Simulation summary

Task: estimate the DFT (r2SCAN) result for the AlRuNbMg(110) surface (F4̄3m, #216) (17.7 Å thick).
Answer: mean distance to the nearest neighbour 2.656 Å, distance between the film's outermost nuclei 17.18 Å and shortest distance between two atoms 2.541 Å

Q: What does DFT-PBEsol give for the Co₄ZrP₂(001) surface (P4₂/mnm, #136) (7.0 Å thick)?
A: The mean distance to the nearest neighbour is 2.266 Å, the distance between the film's outermost nuclei is 5.449 Å and the shortest distance between two atoms is 2.185 Å.

Task: estimate the hybrid DFT (HSE06) result for the β-strontium hafnium sulfide(100) surface (7.0 Å thick).
Answer: mean distance to the nearest neighbour 2.513 Å, distance between the film's outermost nuclei 6.066 Å and shortest distance between two atoms 2.342 Å

Task: estimate the DFT (r2SCAN) result for the VTi₂CN₂(001) surface (I4/mmm, #139) (12.7 Å thick).
Answer: mean distance to the nearest neighbour 2.057 Å, distance between the film's outermost nuclei 10.72 Å and shortest distance between two atoms 1.987 Å

Q: What does DFT (r2SCAN) give for the Nb₂Ta₂HfC₅(001) surface (C2/m, #12) (10.0 Å thick)?
A: The mean distance to the nearest neighbour is 2.107 Å, the distance between the film's outermost nuclei is 9.095 Å and the shortest distance between two atoms is 1.980 Å.

Q: What does DFT (r2SCAN) give for the (101) surface of PdNiSn4 (P4/mmm) (11.0 Å film)?
A: The mean distance to the nearest neighbour is 2.678 Å, the distance between the film's outermost nuclei is 9.199 Å and the shortest distance between two atoms is 2.593 Å.

Q: What does DFT (r2SCAN) give for the W₃TiN₄(100) surface (Imm2, #44) (7.1 Å thick)?
A: The mean distance to the nearest neighbour is 2.088 Å, the distance between the film's outermost nuclei is 5.550 Å and the shortest distance between two atoms is 2.000 Å.

Q: What does DFT (r2SCAN) give for the TlRbI₂(101̄0) surface (R3̄m, #166) (7.2 Å thick)?
A: The mean distance to the nearest neighbour is 3.385 Å, the distance between the film's outermost nuclei is 7.090 Å and the shortest distance between two atoms is 3.167 Å.

Task: estimate the DFT (r2SCAN) result for the SnGaAg₂Sr(010) surface (Imm2, #44) (4.5 Å thick).
Answer: mean distance to the nearest neighbour 2.759 Å, distance between the film's outermost nuclei 2.462 Å and shortest distance between two atoms 2.605 Å

Q: What does DFT (r2SCAN) give for the CoRuNb(101̄0) surface (P6₃/mmc, #194) (14.5 Å thick) (remark: doubtful)?
A: The mean distance to the nearest neighbour is 2.464 Å, the distance between the film's outermost nuclei is 13.31 Å and the shortest distance between two atoms is 2.248 Å.

Task: estimate the DFT-PBEsol result for a (001) film of Fe3Co4 (about 10 Å thick ({100} on the underlying cubic axes), with Ni for the outermost Co).
Answer: mean distance to the nearest neighbour 2.387 Å, height between the outermost atoms 8.238 Å and distance from a replaced site to the nearest atom of the rest of the film 2.362 Å

Q: What does DFT (r2SCAN) give for the Pd₄RhCa₅(110) surface (P4/mmm, #123) (9.9 Å thick)?
A: The mean distance to the nearest neighbour is 2.889 Å, the distance between the film's outermost nuclei is 7.808 Å and the shortest distance between two atoms is 2.783 Å.

Q: What does DFT (r2SCAN) give for the Hg₂CdSe₂Te(100) surface (Cmc2₁, #36) (13.2 Å thick)?
A: The mean distance to the nearest neighbour is 2.657 Å, the distance between the film's outermost nuclei is 11.38 Å and the shortest distance between two atoms is 2.563 Å.

Q: What does DFT-PBEsol give for a thin (001)-oriented layer of Pt₂Fe₂V (film thickness ca. 8 Å, Miller indices {110} in the underlying tetragonal lattice, Ir substitution at the outermost Pt positions) (remark: doubtful)?
A: The mean distance to the nearest neighbour is 2.493 Å, the height between the outermost atoms is 7.073 Å and the distance from a replaced site to the nearest atom of the rest of the film is 2.446 Å.

Task: estimate the DFT (r2SCAN) result for the MnY₆As₂(101̄0) surface (P6̄2m, #189) (13.5 Å thick).
Answer: mean distance to the nearest neighbour 2.974 Å, distance between the film's outermost nuclei 12.11 Å and shortest distance between two atoms 2.894 Å

Task: estimate the HSE06+D3 result for a sheet of Sb6Se2Te7 (Cm) (2 layers).
Answer: mean distance to the nearest neighbour 2.949 Å, height between the outermost atoms 17.55 Å and mean spacing of the layers 10.23 Å